Computed values

Compound & Symmetry & System & lab value & Functional & Result \\
\hline
Cr2InC & P63/mmc & - & - & r2SCAN & density 7.07 g/cm³; cohesive energy 4.26 eV/atom; states at Fermi level 0.34 per eV per atom \\
Ti4CrMnInAl & R3m & (11-23) surface & - & r2SCAN & surface energy 2.0 J/m2 \\
In$_{13}$P$_{11}$S$_3$ & Cc & (010) surface & - & r²SCAN+rVV10 & surface energy 0.7 J/m2 \\
BFe$_3$Nb$_3$ & Fd$\bar{3}$m & double counting: fixed, bands: pbesol, kelvin: 600 & - & PBEsol+DMFT at 600 K with a fixed double counting, paramagnetic & paramagnet's gap by DMFT 0.0 eV; mass enhancement by DMFT 1.80; electronic heat capacity coefficient γ by DMFT, per formula unit 31.4 mJ/(mol K²); paramagnet's largest lasting local moment along one axis by DMFT 0.90 μB; largest instantaneous local moment along one axis by DMFT 2.06 μB \\
ZrSnGe & I41/amd & - & - & r2SCAN & volume 21 Å³/atom \\
CoCu$_2$O$_5$Sb & C2/m & - & - & r²SCAN+U+rVV10 & calculated band gap 0.2 eV \\
Bi$_2$Ca$_2$ClO$_{12}$P$_3$ & P1 & - & - & r²SCAN+rVV10 & mass that the first step gives off as O2 2.0 % \\
Cr$_2$GeSe$_6$Ti & Fdd2 & - & - & r2SCAN & net moment 0.6 μB/atom \\
silver iodide (AgI) & F$\bar{4}$3m & - & - & the relaxation of a second structure type (r²SCAN+rVV10) & calculated change of the functional's gap to the rock-salt form -0.67 eV; change of volume to the rock-salt form -19.3 % \\
K9Co7O16 & P2 & - & - & r²SCAN+U & energy above competing phases 58 meV/atom \\
RuWO6 & R-3 & - & - & r²SCAN+rVV10 & largest atomic moment 0.70 μB; magnetisation 0.00 T; size of the spin polarisation at Fermi level 0.00 %; lead of parallel spins over the best other order -22 meV per magnetic atom \\
IrNi$_{11}$ & P4/mmm & double counting: fixed, bands: r2scan, kelvin: 600 & - & r²SCAN+DMFT at 600 K with a fixed double counting, paramagnetic & paramagnet's gap by DMFT 0.0 eV; largest instantaneous local moment along one axis by DMFT 1.03 μB \\
fluorite-type CoSi2 & Fm-3m & (110) surface, no spin & CoSi2 (Fm-3m): work function = 4.62 eV (polycrystal) & r2SCAN & work function 5.0 eV \\
CaLaNi4Pt6 & P6/mmm & - & - & r2SCAN & largest atomic moment 0.46 μB; magnetisation 0.00 T; size of the spin polarisation at Fermi level 1 % \\
HfNbSi$_2$ & Pmmn & - & - & r2SCAN & energy of formation -0.7 eV/atom \\
Co$_2$CuPd$_2$V$_3$ & P4/mmm & - & - & PBEsol & volume 12 Å³/atom \\